First-principles data

crystal & symmetry & case & theory & total magnetic moment per atom [μ_B/atom] \\
\hline
monoclinic AuFe$_{8}$ & C2/m, #12 & - & GGA-PBEsol & 2.2 \\
C$_{2}$HfTi & - & (100) thin film, parent-cubic {110} orientation, thickness of about 10 Å, with replacement of the outermost titanium by chromium & HISS & 0.2 \\